Relaxed structures from a DFT study of F on S's site in Ge4SeS3 (P-1)

They can include metastable forms and reference structures, such as a clean host or a free molecule. Learned potentials proposed many of the starting structures, and made any amorphous part.

A periodic cell (FGe72S53Se18, charge +1), relaxed in r2SCAN+rVV10:
144
Lattice="6.8548 8.5378 -10.6638 6.9353 8.5062 10.6651 10.3842 -8.4173 -10.6642" pbc="T T T"
Se 17.801 0.915 -17.63
Ge 14.575 1.197 -17.362
Ge 12.976 4.729 -14.658
Ge 14.231 -0.898 -14.618
Ge 16.493 1.838 -14.573
Ge 18.859 4.772 -14.59
Se 14.392 -3.423 -14.392
Se 13.207 2.216 -14.389
Se 18.99 2.248 -14.376
S 15.407 5.129 -14.413
S 16.613 -0.545 -14.324
S 21.213 5.148 -14.322
S 12.596 5.06 -12.283
S 11.472 -3.434 -12.234
S 13.745 -0.585 -12.245
S 10.303 2.228 -12.246
S 16.072 2.266 -12.232
S 18.345 5.095 -12.242
Ge 11.362 -1.003 -11.953
Ge 10.2 4.651 -11.969
Ge 15.985 4.667 -11.966
Ge 13.673 1.83 -11.893
Ge 12.53 7.476 -11.923
Ge 18.285 7.53 -11.9
Ge 10.532 -7.298 -9.444
Ge 12.793 -4.581 -9.385
Ge 9.25 -1.683 -9.433
Ge 15.034 -1.657 -9.431
Ge 11.63 1.129 -9.358
Ge 17.394 1.169 -9.354
Ge 8.106 4.011 -9.425
Ge 13.898 4.004 -9.407
Ge 19.674 4.043 -9.414
Ge 10.461 6.796 -9.354
Ge 16.232 6.822 -9.354
Ge 22.002 6.893 -9.368
F 10.88 -5.205 -9.1
S 12.643 -2.147 -9.079
S 9.237 0.728 -9.063
S 15 0.767 -9.081
S 11.526 3.556 -9.082
S 17.291 3.599 -9.079
S 8.06 6.44 -9.068
S 13.84 6.425 -9.075
S 19.614 6.465 -9.082
S 10.353 9.216 -9.075
S 16.132 9.244 -9.088
S 21.935 9.348 -9.075
S 6.356 0.729 -6.998
S 12.153 0.696 -7.006
S 5.183 6.391 -7.007
S 10.977 6.375 -7
S 16.748 6.41 -7.004
S 7.51 -4.933 -6.924
Se 9.756 -2.039 -6.918
Se 15.519 -2.032 -6.938
Se 8.598 3.607 -6.947
Se 14.37 3.61 -6.929
Se 20.147 3.653 -6.928
Se 13.211 9.269 -6.931
Se 19 9.298 -6.937
Ge 6.476 -1.671 -6.705
Ge 12.274 -1.714 -6.711
Ge 8.731 1.074 -6.693
Ge 14.52 1.074 -6.711
Ge 5.335 3.976 -6.711
Ge 11.11 3.974 -6.715
Ge 16.881 4.004 -6.713
Ge 13.35 6.739 -6.707
Ge 7.544 6.782 -6.703
Ge 19.125 6.77 -6.713
Ge 9.931 9.636 -6.709
Ge 15.718 9.655 -6.72
Ge 9.624 -4.363 -5.927
Ge 8.454 -0.933 -3.999
Ge 5.056 1.868 -3.976
Ge 10.836 1.909 -3.954
Ge 7.286 4.631 -3.954
Ge 14.232 13.223 -3.954
Ge 14.216 -0.979 -3.948
Ge 16.594 1.923 -3.946
Ge 13.047 4.659 -3.943
Ge 18.823 4.681 -3.948
Ge 9.642 7.548 -3.95
Ge 15.409 7.576 -3.946
Ge 11.873 10.308 -3.946
Ge 17.635 10.314 -3.95
Se 5.188 -0.666 -3.745
Se 10.963 -0.626 -3.733
Se 16.723 -0.602 -3.716
S 7.429 2.229 -3.665
S 18.972 2.276 -3.68
Se 9.789 5.022 -3.723
Se 15.557 5.048 -3.749
S 12.012 7.907 -3.652
Se 14.375 10.7 -3.718
S 16.606 13.573 -3.664
S 13.206 2.259 -3.643
S 17.783 7.917 -3.648
S 2.288 -0.66 -1.605
S 8.053 -0.637 -1.623
S 13.81 -0.577 -1.576
S 4.563 2.169 -1.609
S 10.331 2.207 -1.585
S 16.114 2.253 -1.567
S 6.866 5.031 -1.584
S 12.65 5.064 -1.569
S 9.142 7.857 -1.577
S 14.919 7.885 -1.569
S 11.462 10.72 -1.575
S 13.738 13.556 -1.58
Ge 2.177 1.765 -1.335
Ge 7.945 1.796 -1.304
Ge 13.715 1.843 -1.283
Ge 16.031 4.664 -1.278
Ge 6.758 7.451 -1.287
Ge 12.527 7.487 -1.293
Ge 11.35 13.139 -1.288
Ge 4.497 4.581 -1.25
Ge 10.271 4.622 -1.232
Ge 9.093 10.269 -1.212
Ge 14.863 10.305 -1.226
Ge 13.706 15.964 -1.242
Ge 5.873 1.119 1.248
Ge 11.657 1.153 1.244
Ge 10.441 6.813 1.237
Ge 8.177 3.951 1.296
Ge 13.983 4.021 1.34
Ge 12.777 9.647 1.3
S 5.784 3.536 1.582
S 11.606 3.575 1.593
S 8.061 6.371 1.582
S 13.811 6.431 1.594
S 10.39 9.23 1.588
S 12.668 12.076 1.585
S 2.895 3.487 3.642
S 8.708 3.52 3.649
Se 10.911 6.417 3.733
S 7.526 9.175 3.666
Ge 5.273 3.862 3.95
Ge 11.076 3.89 3.962
Ge 7.652 6.771 3.95
Ge 9.901 9.538 3.96
Ge 9.614 7.439 6.691

A periodic cell (FGe72S53Se18, charge -1), relaxed in r2SCAN+rVV10:
144
Lattice="6.8548 8.5378 -10.6638 6.9353 8.5062 10.6651 10.3842 -8.4173 -10.6642" pbc="T T T"
Se 17.812 0.967 -17.787
Ge 14.712 1.206 -17.47
Ge 16.475 1.895 -14.663
Ge 18.852 4.757 -14.71
Ge 14.255 -0.9 -14.631
Ge 13.089 4.762 -14.623
Se 14.397 -3.427 -14.379
Se 13.237 2.23 -14.412
Se 18.984 2.249 -14.402
S 16.626 -0.531 -14.345
S 15.449 5.122 -14.309
S 21.251 5.118 -14.347
S 13.761 -0.591 -12.259
S 10.319 2.233 -12.251
S 16.081 2.283 -12.266
S 12.59 5.073 -12.252
S 18.356 5.09 -12.295
S 11.478 -3.445 -12.223
Ge 11.375 -1.016 -11.955
Ge 10.202 4.662 -11.967
Ge 15.985 4.699 -11.959
Ge 13.71 1.833 -11.923
Ge 12.532 7.49 -11.897
Ge 18.312 7.489 -11.901
Ge 10.357 -7.356 -9.707
F 9.864 -5.569 -9.63
Ge 13.91 4.025 -9.45
Ge 15.027 -1.696 -9.389
Ge 17.399 1.16 -9.373
Ge 8.145 4.006 -9.419
Ge 19.687 4.008 -9.416
Ge 10.479 6.836 -9.374
Ge 16.258 6.833 -9.366
Ge 22.002 6.767 -9.376
Ge 9.377 -1.693 -9.305
Ge 11.647 1.171 -9.349
S 21.85 9.149 -9.167
S 9.265 0.742 -9.066
S 15.018 0.75 -9.069
S 11.533 3.598 -9.092
S 17.315 3.587 -9.08
S 8.08 6.429 -9.096
S 13.862 6.436 -9.079
S 19.616 6.417 -9.079
S 10.397 9.25 -9.088
S 16.159 9.253 -9.084
S 12.668 -2.061 -8.972
Ge 12.193 -4.468 -8.836
S 7.9 -4.967 -7.152
S 6.405 0.691 -6.988
S 12.148 0.849 -6.978
Se 14.409 3.637 -6.958
S 5.22 6.359 -7.009
S 10.998 6.401 -7.013
S 16.78 6.423 -7.008
Se 8.614 3.627 -6.931
Se 13.245 9.273 -6.93
Se 19.063 9.319 -6.94
Ge 10.357 -4.469 -6.757
Se 9.803 -1.986 -6.821
Ge 6.561 -1.723 -6.71
Ge 12.294 -1.537 -6.653
Ge 8.771 1.092 -6.695
Ge 14.535 1.123 -6.708
Ge 5.376 3.952 -6.705
Ge 11.129 4.003 -6.725
Ge 16.915 4.019 -6.718
Ge 13.367 6.748 -6.708
Ge 7.576 6.849 -6.745
Ge 19.159 6.792 -6.71
Ge 9.957 9.626 -6.718
Ge 15.773 9.648 -6.723
Ge 16.62 1.889 -4.061
Ge 14.24 -1.026 -3.975
Ge 10.79 1.904 -3.966
Ge 13.041 4.665 -3.969
Ge 9.64 7.557 -3.959
Ge 15.431 7.569 -3.967
Ge 11.888 10.297 -3.957
Ge 17.666 10.329 -3.954
Ge 14.254 13.205 -3.971
Ge 8.449 -1.021 -3.944
Ge 5.035 1.873 -3.946
Ge 7.262 4.651 -3.931
Ge 18.824 4.682 -3.93
Se 15.554 5.037 -3.769
Se 5.19 -0.657 -3.719
Se 10.954 -0.617 -3.712
S 7.407 2.247 -3.653
S 13.164 2.259 -3.696
S 18.971 2.28 -3.662
Se 9.778 5.032 -3.722
S 12.021 7.898 -3.659
S 17.803 7.924 -3.653
Se 14.401 10.677 -3.73
S 16.626 13.579 -3.66
S 16.064 2.213 -1.726
S 2.272 -0.65 -1.579
S 8.048 -0.596 -1.575
S 13.822 -0.606 -1.612
S 4.549 2.183 -1.584
S 10.328 2.221 -1.592
S 6.851 5.049 -1.569
S 12.656 5.059 -1.597
S 9.141 7.872 -1.589
S 14.95 7.867 -1.595
S 11.463 10.708 -1.597
S 13.757 13.514 -1.604
Ge 2.15 1.787 -1.27
Ge 7.94 1.825 -1.295
Ge 13.698 1.82 -1.35
Ge 16.029 4.616 -1.283
Ge 6.748 7.476 -1.32
Ge 12.559 7.477 -1.303
Ge 9.082 10.288 -1.254
Ge 11.354 13.131 -1.331
Ge 13.696 15.927 -1.272
Ge 4.464 4.6 -1.211
Ge 10.279 4.631 -1.236
Ge 14.883 10.286 -1.241
Ge 5.911 1.12 1.243
Ge 10.496 6.803 1.249
Ge 11.693 1.154 1.251
Ge 8.243 3.935 1.293
Ge 14.085 3.96 1.258
Ge 12.825 9.616 1.321
S 5.864 3.533 1.589
S 11.656 3.567 1.583
S 8.124 6.358 1.578
S 13.928 6.394 1.601
S 10.434 9.218 1.599
S 12.71 12.04 1.593
S 8.803 3.51 3.649
S 7.564 9.17 3.646
Se 5.222 6.361 3.739
Se 10.986 6.401 3.726
Se 9.792 12.054 3.74
S 3.127 3.478 3.828
Ge 11.175 3.87 3.932
Ge 7.716 6.769 3.943
Ge 5.482 3.836 3.965
Ge 9.935 9.529 3.965
Ge 9.621 7.448 6.722
Se 6.371 7.788 6.903

A periodic cell (FGe72S53Se18, atomic moments summing to 0.5 μB), relaxed in r2SCAN+rVV10:
144
Lattice="6.8548 8.5378 -10.6638 6.9353 8.5062 10.6651 10.3842 -8.4173 -10.6642" pbc="T T T"
Se 17.812 0.947 -17.751
Ge 14.68 1.169 -17.438
Ge 14.255 -0.905 -14.615
Ge 16.503 1.868 -14.634
Ge 13.087 4.749 -14.611
Ge 18.862 4.741 -14.645
Se 13.248 2.218 -14.404
S 16.631 -0.533 -14.337
S 15.451 5.117 -14.309
S 21.229 5.126 -14.329
S 16.087 2.266 -12.263
S 18.365 5.083 -12.274
S 11.487 -3.448 -12.212
S 13.766 -0.6 -12.244
S 10.329 2.229 -12.243
S 12.594 5.063 -12.243
Ge 11.38 -1.017 -11.954
Ge 10.208 4.654 -11.956
Ge 15.98 4.686 -11.96
Ge 13.713 1.823 -11.913
Ge 12.534 7.482 -11.892
Ge 18.315 7.49 -11.904
Ge 10.343 -7.33 -9.666
F 9.872 -5.533 -9.521
Ge 15.088 -1.69 -9.378
Ge 9.321 -1.647 -9.395
Ge 11.646 1.169 -9.355
Ge 17.419 1.159 -9.355
Ge 8.138 4.006 -9.416
Ge 13.912 4.018 -9.428
Ge 19.687 4.006 -9.398
Ge 10.472 6.835 -9.366
Ge 16.258 6.829 -9.354
Ge 21.996 6.775 -9.363
S 15.036 0.743 -9.063
S 9.255 0.758 -9.067
S 11.534 3.586 -9.075
S 17.312 3.583 -9.072
S 8.076 6.427 -9.089
S 13.865 6.429 -9.07
S 19.613 6.415 -9.07
S 21.839 9.165 -9.139
S 10.395 9.257 -9.069
S 16.154 9.25 -9.067
S 12.712 -2.082 -8.97
Ge 12.325 -4.46 -8.842
S 7.834 -4.97 -7.11
S 6.397 0.697 -6.986
S 12.157 0.804 -6.983
S 5.212 6.355 -6.998
S 10.994 6.397 -7.005
S 16.773 6.415 -6.995
Se 9.792 -2.015 -6.885
Se 8.613 3.621 -6.927
Se 14.408 3.621 -6.939
Se 13.243 9.268 -6.919
Se 19.049 9.316 -6.926
Ge 10.191 -4.489 -6.82
Ge 6.546 -1.708 -6.702
Ge 8.761 1.088 -6.689
Ge 14.547 1.105 -6.701
Ge 5.37 3.95 -6.693
Ge 11.125 4.001 -6.707
Ge 16.914 4.011 -6.707
Ge 13.367 6.74 -6.701
Ge 7.571 6.828 -6.735
Ge 19.15 6.781 -6.7
Ge 9.949 9.609 -6.7
Ge 15.766 9.642 -6.702
Ge 12.294 -1.564 -6.625
Ge 14.239 -1.013 -3.963
Ge 10.807 1.894 -3.962
Ge 16.622 1.89 -4.025
Ge 13.056 4.654 -3.958
Ge 14.262 13.2 -3.961
Ge 8.45 -1.023 -3.933
Ge 5.051 1.863 -3.949
Ge 7.275 4.633 -3.939
Ge 18.828 4.677 -3.925
Ge 9.649 7.542 -3.948
Ge 15.435 7.565 -3.949
Ge 11.902 10.288 -3.95
Ge 17.673 10.326 -3.948
Se 5.198 -0.667 -3.719
Se 10.962 -0.637 -3.724
S 7.424 2.232 -3.656
S 13.182 2.248 -3.682
S 18.979 2.272 -3.658
Se 4.017 4.985 -3.704
Se 9.787 5.016 -3.717
Se 15.567 5.035 -3.738
S 12.03 7.89 -3.653
Se 8.625 10.643 -3.714
Se 14.412 10.673 -3.722
S 16.629 13.581 -3.65
S 17.807 7.922 -3.647
S 16.082 2.209 -1.676
S 2.274 -0.651 -1.571
S 8.055 -0.61 -1.568
S 13.828 -0.604 -1.598
S 4.565 2.168 -1.585
S 10.337 2.202 -1.588
S 6.863 5.04 -1.57
S 12.662 5.052 -1.585
S 9.152 7.847 -1.575
S 14.945 7.868 -1.576
S 11.482 10.698 -1.586
S 13.751 13.516 -1.596
Ge 2.165 1.774 -1.285
Ge 7.946 1.814 -1.295
Ge 13.703 1.817 -1.334
Ge 16.045 4.612 -1.263
Ge 6.758 7.463 -1.303
Ge 12.551 7.473 -1.294
Ge 11.358 13.119 -1.306
Ge 13.692 15.929 -1.254
Ge 4.489 4.582 -1.217
Ge 10.286 4.613 -1.233
Ge 9.106 10.261 -1.226
Ge 14.888 10.29 -1.233
Ge 14.041 3.983 1.24
Ge 10.493 6.803 1.248
Ge 5.914 1.116 1.257
Ge 11.685 1.146 1.26
Ge 8.255 3.934 1.3
Ge 12.821 9.624 1.317
S 5.871 3.532 1.596
S 11.649 3.565 1.597
S 8.122 6.357 1.592
S 13.892 6.407 1.592
S 10.434 9.217 1.6
S 12.703 12.044 1.601
S 8.788 3.505 3.665
Se 10.978 6.406 3.734
S 7.57 9.168 3.665
S 3.131 3.483 3.843
Se 5.234 6.361 3.754
Se 9.792 12.054 3.756
Ge 5.498 3.84 3.972
Ge 11.154 3.878 3.954
Ge 7.729 6.77 3.962
Ge 9.941 9.529 3.971
Ge 9.627 7.448 6.725
Se 6.369 7.786 6.92

A periodic cell (FGe72S53Se18, charge +1), relaxed in r2SCAN+rVV10:
144
Lattice="6.8548 8.5378 -10.6638 6.9353 8.5062 10.6651 10.3842 -8.4173 -10.6642" pbc="T T T"
Se 17.803 0.925 -17.632
Ge 14.585 1.183 -17.37
Ge 12.986 4.722 -14.659
Ge 14.236 -0.905 -14.627
Ge 16.486 1.847 -14.556
Ge 18.865 4.764 -14.602
Se 14.39 -3.427 -14.393
Se 13.204 2.212 -14.393
Se 18.988 2.246 -14.376
S 15.409 5.127 -14.417
S 16.613 -0.541 -14.324
S 21.215 5.144 -14.321
S 13.748 -0.583 -12.258
S 12.599 5.062 -12.292
S 18.353 5.096 -12.256
S 11.477 -3.429 -12.229
S 10.296 2.233 -12.242
S 16.067 2.28 -12.218
Ge 11.367 -0.999 -11.956
Ge 10.203 4.655 -11.969
Ge 15.989 4.684 -11.98
Ge 13.675 1.836 -11.896
Ge 12.537 7.479 -11.925
Ge 18.291 7.532 -11.902
Ge 10.496 -7.378 -9.447
Ge 12.765 -4.589 -9.395
Ge 9.249 -1.681 -9.437
Ge 15.02 -1.664 -9.427
Ge 11.623 1.121 -9.362
Ge 17.381 1.158 -9.353
Ge 8.103 4.006 -9.42
Ge 13.894 4.001 -9.406
Ge 19.663 4.024 -9.411
Ge 10.461 6.787 -9.359
Ge 16.227 6.814 -9.358
Ge 21.991 6.839 -9.367
F 10.92 -5.098 -9.094
S 12.643 -2.141 -9.088
S 9.228 0.732 -9.063
S 14.989 0.763 -9.07
S 11.525 3.548 -9.092
S 17.286 3.588 -9.09
S 8.056 6.443 -9.071
S 13.836 6.424 -9.066
S 19.607 6.448 -9.068
S 10.354 9.201 -9.089
S 16.134 9.235 -9.099
S 21.939 9.288 -9.089
S 7.535 -4.949 -6.953
S 6.362 0.72 -7.004
S 12.147 0.703 -7.011
S 5.191 6.372 -7.008
S 10.977 6.374 -7.006
S 16.748 6.406 -7.01
Se 9.753 -2.038 -6.918
Se 15.519 -2.036 -6.937
Se 8.597 3.615 -6.932
Se 14.372 3.613 -6.927
Se 20.149 3.649 -6.926
Se 13.216 9.27 -6.932
Se 19.009 9.297 -6.945
Ge 6.484 -1.684 -6.716
Ge 12.277 -1.711 -6.729
Ge 8.729 1.078 -6.691
Ge 14.511 1.08 -6.706
Ge 5.342 3.956 -6.716
Ge 11.116 3.972 -6.727
Ge 16.886 3.997 -6.724
Ge 13.345 6.743 -6.702
Ge 7.542 6.787 -6.705
Ge 19.118 6.772 -6.704
Ge 9.942 9.633 -6.725
Ge 15.727 9.649 -6.731
Ge 9.632 -4.366 -5.946
Ge 8.448 -0.936 -3.983
Ge 5.057 1.865 -3.973
Ge 10.844 1.904 -3.957
Ge 9.646 7.542 -3.959
Ge 15.414 7.565 -3.956
Ge 14.236 13.222 -3.962
Ge 14.21 -0.98 -3.94
Ge 16.601 1.921 -3.949
Ge 7.278 4.639 -3.943
Ge 13.043 4.659 -3.931
Ge 18.818 4.685 -3.943
Ge 11.866 10.308 -3.94
Ge 17.63 10.315 -3.943
Se 5.184 -0.664 -3.74
Se 10.957 -0.624 -3.729
Se 16.72 -0.601 -3.709
S 7.427 2.235 -3.659
S 18.974 2.278 -3.675
Se 9.784 5.019 -3.723
Se 15.554 5.038 -3.74
S 12.013 7.906 -3.651
Se 14.373 10.699 -3.719
S 16.607 13.572 -3.66
S 13.211 2.257 -3.637
S 17.783 7.916 -3.647
S 2.285 -0.651 -1.595
S 8.052 -0.623 -1.611
S 13.812 -0.575 -1.57
S 4.566 2.175 -1.613
S 10.336 2.211 -1.594
S 16.124 2.248 -1.574
S 6.866 5.043 -1.577
S 12.652 5.07 -1.56
S 9.149 7.857 -1.589
S 14.923 7.887 -1.585
S 11.461 10.725 -1.57
S 13.745 13.559 -1.587
Ge 2.182 1.778 -1.329
Ge 7.949 1.804 -1.3
Ge 13.724 1.843 -1.284
Ge 16.045 4.661 -1.268
Ge 6.764 7.461 -1.289
Ge 12.532 7.493 -1.294
Ge 11.354 13.143 -1.291
Ge 4.499 4.595 -1.246
Ge 10.275 4.629 -1.235
Ge 9.095 10.27 -1.217
Ge 14.862 10.307 -1.232
Ge 13.714 15.968 -1.24
Ge 5.87 1.115 1.248
Ge 11.651 1.149 1.239
Ge 10.438 6.805 1.239
Ge 8.178 3.943 1.293
Ge 13.979 4.01 1.321
Ge 12.769 9.63 1.299
S 5.791 3.532 1.601
S 11.6 3.572 1.607
S 8.064 6.363 1.57
S 13.816 6.417 1.584
S 10.381 9.223 1.598
S 12.673 12.057 1.579
S 2.909 3.481 3.634
S 8.713 3.515 3.639
Se 10.913 6.42 3.734
S 7.523 9.171 3.663
Ge 7.654 6.764 3.935
Ge 5.275 3.86 3.96
Ge 11.075 3.894 3.967
Ge 9.895 9.537 3.968
Ge 9.61 7.441 6.703

A periodic cell (FGe72S53Se18, charge +1), relaxed in r2SCAN+rVV10:
144
Lattice="6.8548 8.5378 -10.6638 6.9353 8.5062 10.6651 10.3842 -8.4173 -10.6642" pbc="T T T"
Ge 17.385 0.847 -20.105
Se 17.796 0.959 -17.608
Ge 14.608 1.153 -17.384
Ge 12.997 4.722 -14.679
Ge 14.235 -0.908 -14.631
Ge 16.483 1.848 -14.566
Ge 18.868 4.755 -14.617
Se 14.388 -3.428 -14.389
Se 13.204 2.21 -14.405
Se 18.985 2.24 -14.377
S 15.417 5.117 -14.438
S 16.612 -0.541 -14.33
S 21.216 5.14 -14.332
S 13.745 -0.58 -12.267
S 12.604 5.061 -12.309
S 18.351 5.09 -12.269
S 11.472 -3.421 -12.23
S 10.302 2.24 -12.248
S 16.067 2.279 -12.229
Ge 11.362 -0.992 -11.961
Ge 10.206 4.664 -11.985
Ge 15.984 4.685 -12
Ge 13.675 1.837 -11.908
Ge 12.527 7.474 -11.931
Ge 18.288 7.523 -11.911
Ge 9.258 -1.671 -9.45
Ge 12.715 -4.536 -9.38
Ge 15.031 -1.648 -9.425
Ge 11.619 1.141 -9.361
Ge 17.377 1.158 -9.355
Ge 13.879 4.012 -9.413
Ge 19.644 4.007 -9.407
Ge 8.043 4.062 -9.442
Ge 10.42 6.836 -9.358
Ge 16.214 6.813 -9.359
Ge 21.964 6.747 -9.342
S 12.669 -2.082 -9.092
S 9.225 0.749 -9.074
S 14.99 0.777 -9.07
S 11.511 3.567 -9.101
S 17.273 3.585 -9.09
S 13.818 6.432 -9.071
S 19.581 6.425 -9.059
S 10.368 9.234 -9.081
S 16.138 9.237 -9.106
S 21.973 9.174 -9.099
F 10.921 -4.825 -9.004
S 7.984 6.553 -9.043
S 7.568 -4.98 -6.994
S 6.354 0.714 -7.014
S 12.134 0.728 -7.007
Se 8.573 3.66 -6.959
S 5.16 6.351 -6.968
S 10.952 6.395 -7.011
S 16.725 6.412 -7.009
Se 19.023 9.288 -6.955
Se 9.755 -2.014 -6.931
Se 15.533 -2.025 -6.936
Se 14.357 3.621 -6.934
Se 20.137 3.633 -6.922
Se 13.225 9.279 -6.928
Ge 6.495 -1.692 -6.728
Ge 12.279 -1.684 -6.738
Ge 8.711 1.114 -6.711
Ge 14.498 1.094 -6.708
Ge 5.331 3.937 -6.694
Ge 11.094 3.994 -6.739
Ge 16.868 4.002 -6.724
Ge 13.326 6.75 -6.707
Ge 19.097 6.765 -6.695
Ge 15.74 9.647 -6.738
Ge 9.951 9.66 -6.714
Ge 7.504 6.817 -6.634
Ge 9.663 -4.365 -6.01
Ge 14.201 -0.985 -3.953
Ge 8.446 -0.949 -3.993
Ge 5.044 1.87 -3.961
Ge 10.836 1.905 -3.961
Ge 16.592 1.934 -3.952
Ge 9.648 7.538 -3.961
Ge 15.412 7.573 -3.958
Ge 17.626 10.321 -3.952
Ge 14.237 13.219 -3.973
Ge 7.275 4.635 -3.937
Ge 13.043 4.661 -3.93
Ge 18.818 4.684 -3.942
Ge 11.862 10.307 -3.942
Se 5.177 -0.661 -3.743
Se 10.955 -0.626 -3.736
Se 16.712 -0.594 -3.729
S 7.417 2.232 -3.66
S 18.966 2.279 -3.67
Se 9.783 5.016 -3.728
Se 15.555 5.048 -3.737
S 12.014 7.904 -3.653
S 17.781 7.922 -3.656
Se 14.368 10.701 -3.715
S 16.605 13.573 -3.674
S 13.203 2.256 -3.639
S 2.261 -0.648 -1.596
S 8.042 -0.635 -1.619
S 13.808 -0.586 -1.584
S 4.553 2.178 -1.602
S 10.336 2.206 -1.595
S 16.123 2.241 -1.58
S 6.864 5.038 -1.575
S 12.65 5.066 -1.561
S 9.148 7.85 -1.593
S 14.919 7.894 -1.586
S 11.461 10.72 -1.573
S 13.732 13.558 -1.595
Ge 2.162 1.789 -1.317
Ge 7.95 1.794 -1.306
Ge 13.727 1.833 -1.291
Ge 16.043 4.654 -1.264
Ge 6.764 7.455 -1.291
Ge 12.528 7.49 -1.296
Ge 11.339 13.139 -1.305
Ge 13.693 15.964 -1.281
Ge 4.492 4.598 -1.235
Ge 10.272 4.624 -1.235
Ge 9.094 10.264 -1.218
Ge 14.871 10.314 -1.235
Ge 11.656 1.145 1.23
Ge 10.443 6.8 1.238
Ge 5.886 1.13 1.251
Ge 8.188 3.938 1.291
Ge 13.985 4.001 1.293
Ge 12.764 9.625 1.29
S 5.807 3.541 1.603
S 11.605 3.567 1.595
S 8.072 6.359 1.567
S 13.825 6.409 1.57
S 10.382 9.219 1.598
S 12.647 12.057 1.583
S 8.727 3.511 3.638
S 2.937 3.504 3.654
Se 10.927 6.414 3.729
S 7.52 9.167 3.661
Ge 7.662 6.76 3.93
Ge 5.295 3.871 3.965
Ge 11.089 3.888 3.956
Ge 9.888 9.527 3.969
Ge 9.605 7.442 6.701

A periodic cell (FGe32S23Se8, charge +1), relaxed in r2SCAN+rVV10:
64
Lattice="2.3529 -11.3034 -0.0003 -11.5463 -0.0593 -0.0006 -3.515 2.8268 -10.6645" pbc="T T T"
Ge -0.955 -7.927 -9.492
Ge -4.563 -4.552 -9.506
Ge -2.412 -1.637 -9.516
Ge -6.797 -7.432 -9.448
Ge -8.082 -1.826 -9.418
Ge -11.501 1.067 -9.36
Ge -5.741 0.898 -9.347
S -3.314 -7.992 -9.15
Ge -10.505 -4.647 -9.197
S -9.162 -7.842 -9.084
S -6.909 -5.015 -9.086
S -10.45 -2.232 -9.057
S -4.729 -2.148 -9.1
S -8.133 0.593 -9.083
S -13.977 0.813 -9.035
F -12.361 -4.729 -8.523
S -3.871 -5.048 -7.169
Se -6.237 -7.795 -6.974
Se -0.552 -7.639 -6.961
Se -1.849 -1.973 -7.004
S -5.229 0.638 -6.96
S -10.973 0.66 -7.012
S -9.703 -5.039 -6.947
Se -7.569 -2.153 -6.92
Ge -3.705 -7.442 -6.787
Ge -9.561 -7.448 -6.699
Ge -7.329 -4.662 -6.698
Ge -5.06 -1.767 -6.678
Ge -10.867 -1.73 -6.708
Ge -8.576 0.986 -6.712
Ge -1.657 -4.455 -6.57
Ge -2.88 1.111 -6.586
Ge -9.916 -9.512 -3.956
Ge -4.154 -9.523 -3.987
Ge -7.694 -6.781 -3.972
Ge -11.075 -3.875 -3.974
Ge -5.352 -3.873 -3.98
Ge -8.855 -1.147 -3.989
Ge -3.125 -1.074 -3.973
Ge -1.966 -6.726 -3.947
Se -5.194 -6.393 -3.755
S -7.537 -9.18 -3.701
S -1.774 -9.12 -3.686
Se -10.999 -6.398 -3.749
S -8.703 -3.55 -3.672
S -2.955 -3.489 -3.721
Se -12.154 -0.739 -3.743
Se -6.359 -0.743 -3.734
S -4.623 -9.184 -1.624
S 1.152 -9.112 -1.587
S -8.095 -6.365 -1.596
S -2.345 -6.304 -1.578
S -5.792 -3.535 -1.603
S -0.047 -3.465 -1.591
S -9.265 -0.712 -1.616
S -3.483 -0.666 -1.606
Ge -7.028 -9.579 -1.341
Ge -1.24 -9.545 -1.326
Ge -10.458 -6.763 -1.283
Ge -4.727 -6.773 -1.259
Ge -8.189 -3.938 -1.315
Ge -2.461 -3.872 -1.345
Ge -11.622 -1.121 -1.306
Ge -5.854 -1.117 -1.242
